DFT results

* Bi₂Te₂Se, 2D form, biaxially strained in plane by +3%: DFT (PBE) avg. NN distance rNN 3.073 angstrom, height difference Δz between the highest and lowest atoms 7.199 angstrom, shortest Bi–neighbor distance in the first coordination shell 2.936 angstrom, maximum first-shell Bi–neighbour separation r_max 3.305 angstrom
* In₂GaP₃ (Imm2, no. 44), uniaxial [001] strain of -2.4%, laterally clamped: r2SCAN meta-GGA avg. NN distance rNN 2.409 angstrom, shortest Ga–neighbor distance in the first coordination shell 2.343 angstrom, maximum first-shell Ga–neighbour separation r_max 2.391 angstrom
* Sb₂SeTe₂, 2D form, biaxially strained in plane by +0.5%: DFT (PBE) avg. NN distance rNN 2.980 angstrom, height difference Δz between the highest and lowest atoms 7.248 angstrom, shortest Se–neighbor distance in the first coordination shell 2.845 angstrom, maximum first-shell Se–neighbour separation r_max 2.845 angstrom
* Sc4Mn7Al (P-3m1), -3% uniaxial strain along [11-20], other dimensions held: r2SCAN meta-GGA avg. NN distance rNN 2.505 angstrom, shortest Mn–neighbor distance in the first coordination shell 2.292 angstrom, maximum first-shell Mn–neighbour separation r_max 3.020 angstrom
* ZnInAlO₄ (Imma, no. 74), +2.25% shear, axes [100] and [001]: r2SCAN meta-GGA avg. NN distance rNN 1.968 angstrom, shortest In–neighbor distance in the first coordination shell 2.123 angstrom, maximum first-shell In–neighbour separation r_max 2.163 angstrom
* Co₂ZrSi₂ (I4/mmm, no. 139), (001) in-plane biaxial strain of +3%, no out-of-plane cell relaxation: DFT (PBEsol) avg. NN distance rNN 2.394 angstrom, shortest Co–neighbor distance in the first coordination shell 2.256 angstrom, maximum first-shell Co–neighbour separation r_max 2.256 angstrom
* manganese sulfide (MnS) (P6₃/mmc, no. 194), keeping the MnSe lattice: DFT (PBEsol) avg. NN distance rNN 2.606 angstrom, average nearest-neighbor distance at the 6-coordinate S site 2.607 angstrom
* BaSrHf₂O₆ (P4/mmm, no. 123), (100) in-plane biaxial strain of +2%, no out-of-plane cell relaxation: DFT (PBEsol) avg. NN distance rNN 2.250 angstrom, shortest Hf–neighbor distance in the first coordination shell 2.063 angstrom, maximum first-shell Hf–neighbour separation r_max 2.135 angstrom
* Al₂CS (R3m, no. 160), (0001) in-plane biaxial strain of -3.6%, no out-of-plane cell relaxation: DFT (PBE) avg. NN distance rNN 2.009 angstrom, shortest S–neighbor distance in the first coordination shell 2.283 angstrom, maximum first-shell S–neighbour separation r_max 2.570 angstrom
* CaAl₂Ge₂ (P-3m1, no. 164), uniaxial [0001] strain of +1.6%, laterally clamped: DFT (PBE) avg. NN distance rNN 2.665 angstrom, shortest Ca–neighbor distance in the first coordination shell 3.082 angstrom, maximum first-shell Ca–neighbour separation r_max 3.082 angstrom
* lanthanum aluminate (LaAlO₃) (Imma, no. 74), (001) in-plane biaxial strain of +3.6%, no out-of-plane cell relaxation: r2SCAN meta-GGA avg. NN distance rNN 2.052 angstrom, shortest O–neighbor distance in the first coordination shell 1.940 angstrom, maximum first-shell O–neighbour separation r_max 1.975 angstrom
* WAlN2 (P3m1), +2.4% biaxial strain in the (0001) plane, other dimensions held: r2SCAN meta-GGA avg. NN distance rNN 1.923 angstrom, shortest Al–neighbor distance in the first coordination shell 1.869 angstrom, maximum first-shell Al–neighbour separation r_max 1.898 angstrom
* ScNaF₄ (R-3m, no. 166), uniaxial [0001] strain of +2.4%, laterally clamped: DFT (PBE) avg. NN distance rNN 2.161 angstrom, shortest F–neighbor distance in the first coordination shell 2.017 angstrom, maximum first-shell F–neighbour separation r_max 2.683 angstrom
* lanthanum oxide (La₂O₃) (P-3m1, no. 164), keeping the Y₂O₃ lattice: DFT (PBEsol) avg. NN distance rNN 2.275 angstrom, average nearest-neighbor distance at the 7-coordinate La site 2.358 angstrom
* Hf₃TiN₄ (P2₁/m, no. 11), (100) in-plane biaxial strain of +2.4%, no out-of-plane cell relaxation: DFT (PBEsol) avg. NN distance rNN 2.217 angstrom, shortest Ti–neighbor distance in the first coordination shell 2.176 angstrom, maximum first-shell Ti–neighbour separation r_max 2.324 angstrom
* GeSiO₄ (Cmmm, no. 65), uniaxial [001] strain of +2.4%, laterally clamped: DFT (PBEsol) avg. NN distance rNN 1.823 angstrom, shortest Ge–neighbor distance in the first coordination shell 1.883 angstrom, maximum first-shell Ge–neighbour separation r_max 1.925 angstrom